Computed values

We ran TPSS on hexagonal manganese(II) telluride (MnTe) in P6$_3$/mmc, no. 194 (+2% uniaxial strain along [11-20]) (remark: not the ground state) and found that its total magnetic moment per atom is 1.96 Bohr magnetons per atom.

When MnP-type FeP in Pnma (+3.38% shear strain between [010] and [001]) is calculated with PW91, the total magnetic moment per atom is 0.00 Bohr magnetons per atom.

We ran DFT-PBE on tetragonal MnAu$_2$ in I4/mmm, no. 139 and found that its total magnetic moment per atom is 1.34 Bohr magnetons per atom. In the lab, it shows a saturation moment per atom of 1.16 μB (tetragonal, in a saturating field, field-induced ferromagnetic state, extrapolated to infinite field and 0 K, magnetization).

When gaspéite (nickel(II) carbonate) (spins alternating (0001) planes) is calculated with DFT-PBE, the total magnetic moment per atom is 0.00 Bohr magnetons per atom.

We ran DFT (LDA) on tetragonal Ba$_2$RuNbO$_6$ in P4/mmm, no. 123 (-1.5% biaxial strain in the (110) plane) and found that its total magnetic moment per atom is 0.03 Bohr magnetons per atom.

We ran PBE+U on rhombohedral Bi$_2$RuFeO$_6$ in R3, no. 146 and found that its total magnetic moment per atom is 0.53 Bohr magnetons per atom.

We ran LDA (VWN) on L12 CuNi$_3$ (at 8 GPa) (remark: doubtful) and found that its total magnetic moment per atom is 0.30 Bohr magnetons per atom.

We ran rSCAN on MoReTe4 in P-6m2 and found that its total magnetic moment per atom is 0.16 Bohr magnetons per atom.

We ran DFT-PBE on FeCoPd2 in Fm-3m (on the lattice of FeCoNi2) and found that its total magnetic moment per atom is 1.22 Bohr magnetons per atom.

When Fe2AsBr in R-3m is calculated with AM05, the total magnetic moment per atom is 1.00 Bohr magnetons per atom.

When tetragonal BFN (Ba$_2$FeNbO$_6$) in P4/mmm, no. 123 is calculated with DFT-PBEsol (remark: not the ground state), the total magnetic moment per atom is 0.39 Bohr magnetons per atom.

When orthorhombic W$_2$VN$_3$ in Immm, no. 71 (on the lattice of Nb2VN3) is calculated with revPBE, the total magnetic moment per atom is 0.29 Bohr magnetons per atom.

When orthorhombic silver ferrite (AgFeO$_2$) in Cmcm, no. 63 is calculated with DFT-r2SCAN, the total magnetic moment per atom is 0.00 Bohr magnetons per atom.

When Li4Mn4PAs3 in Amm2 is calculated with DFT-PBEsol, the total magnetic moment per atom is 0.50 Bohr magnetons per atom.

When monoclinic H$_4$MnO$_2$Br$_2$ in C2/m, no. 12 (+1% uniaxial strain along [010]) is calculated with DFT-r2SCAN (remark: not the ground state), the total magnetic moment per atom is 0.56 Bohr magnetons per atom.

When monoclinic nickel thiophosphate (NiPS$_3$) in C2/m, no. 12 (+0.5% uniaxial strain along [100]) is calculated with DFT (LDA), the total magnetic moment per atom is 0.00 Bohr magnetons per atom.

When orthorhombic CoNiB in Fmmm, no. 69 (at 8 GPa) is calculated with DFT-PBEsol, the total magnetic moment per atom is 0.15 Bohr magnetons per atom.

When hexagonal Eu$_5$BGe$_3$ in P6$_3$/mcm, no. 193 is calculated with PBE+U, the total magnetic moment per atom is 4.07 Bohr magnetons per atom.

When FeTe2 in P63/mmc is calculated with SCAN, the total magnetic moment per atom is 0.71 Bohr magnetons per atom.

We ran r2SCAN+rVV10 on monoclinic HfTi$_2$VO$_8$ in Cm, no. 8 and found that its total magnetic moment per atom is 0.08 Bohr magnetons per atom.

When RhCo3 in R-3m is calculated with LAK, the total magnetic moment per atom is 1.62 Bohr magnetons per atom.

We ran DFT-r2SCAN on hexagonal TiReS$_4$ in P-6m2, no. 187 (on the lattice of WReS4) and found that its total magnetic moment per atom is 0.14 Bohr magnetons per atom.

We ran DFT (LDA) on trigonal SrMn$_2$As$_2$ in P-3m1, no. 164 (+2% biaxial strain in the (0001) plane, other dimensions held) (remark: not the ground state) and found that its total magnetic moment per atom is 0.92 Bohr magnetons per atom.

We ran revTPSS on HFeO2 in P-1 (at 4 GPa) and found that its total magnetic moment per atom is 0.00 Bohr magnetons per atom.